DFT results

SiGe (space group P-6m2) was studied in r2SCAN, where its unit-cell parameter a equals 3.907 angstrom, its cell length c equals 6.455 angstrom, its crystal density equals 3.920 g/cc, its mean nearest-neighbour distance equals 2.382 angstrom, its distance from germanium to the closest atom in its first coordination shell equals 2.397 angstrom and its longest Ge bond length in the first coordination shell equals 2.466 angstrom.

CrNbS4 (space group Cmmm) was studied in PBE, where its magnetic moment equals 0.44 μ_B/atom.